formula, case, theory, remark, thermochemical threshold Eth(0 K) [eV]
gas-phase dissociative ionization e⁻ + Rh(thd)(CO)2 → Rh(thd)(CO) + CO⁺ + 2 e⁻, "thd: 2,2,6,6-tetramethyl-3,5-heptanedionato", PBE0-D3(BJ)//ωB97X-D3(BJ), not checked against measurements, 16.29
SiH3⁻ + AlH2 fragmentation channel in DEA to gaseous AlH2(SiH3), -, B2GP-PLYP-D3(BJ)//ωB97X-D3(BJ), not checked against measurements, 1.68
CF3⁻ + SiH fragmentation channel in DEA to gaseous SiH(CF3), -, B2GP-PLYP-D3(BJ)//ωB97X-D3(BJ), not checked against measurements, 1.28
gas-phase ion-pair formation e⁻ + i-C3F7I → CF3CFICF2⁺ + F⁻ + e⁻, parent molecule: heptafluoro-2-iodopropane, PBE0-D3(BJ)//ωB97X-D3(BJ), not checked against measurements, 10.06
"e + CF3CF2CHF2 → CHF2 + C2F5+ + 2e (dissociative ionization, gas phase)", "parent molecule: 1,1,1,2,2,3,3-heptafluoropropane", ωB97M-V//ωB97X-D3(BJ), -, 13.08
gas-phase ion-pair formation e⁻ + Ga(OMe) → Ga⁺ + OCH3⁻ + e⁻, -, B2GP-PLYP-D3(BJ)//ωB97X-D3(BJ), not checked against measurements, 8.60
gas-phase ion-pair formation e⁻ + HfCl3(NHMe) → HfCl3⁻ + NHMe⁺ (rearranged) + e⁻, -, ωB97M-V//ωB97X-D3(BJ), not checked against measurements, 9.02
H⁻ production by DEA to gas-phase SnH3(SH) with SnH2(SH) as the neutral fragment, -, CCSD(T)//ωB97X-D3(BJ), not checked against measurements, 2.40
the gas-phase dissociative electron attachment e⁻ + ZnEt(tBu) → Zn(tBu) + C2H5⁻, -, B2GP-PLYP-D3(BJ)//ωB97X-D3(BJ), not checked against measurements, 2.95
gas-phase dissociative electron attachment e⁻ + SeMe(SiH3) → Se(SiH3) + CH3⁻, -, ωB97M-V//ωB97X-D3(BJ), not checked against measurements, 2.56
the gas-phase ion-pair formation e⁻ + AlMe(SMe) → Al(SMe)⁺ + CH3⁻ + e⁻, -, CCSD(T)//ωB97X-D3(BJ), not checked against measurements, 9.93
gas-phase ion-pair formation e⁻ + InH(NMe3) → In(NMe3)⁺ + H⁻ + e⁻, -, B2GP-PLYP-D3(BJ)//ωB97X-D3(BJ), not checked against measurements, 6.65